{"formula": "[Ga(S₂O₃)(H₂O)₅]+ (solvent: water)", "case": "octahedral, singlet, ligand bound by 1 S; ligand, in any protonation state: thiosulfate", "xc": "B3LYP-D4/C-PCM with no outer waters", "Ga–S(ligand) bond length [Å]": 2.335, "length of the shortest Ga–OH₂ bond [Å]": 2.027, "d_max(Ga–OH2) [Å]": 2.056}